Computed values

In2AlP2As (space group Imm2) by DFT-PBEsol (remark: doubtful) => static relative permittivity 13.6
dipotassium selenide (space group Fm-3m), using the K2Te cell parameters by DFT-PBE => static relative permittivity 10.0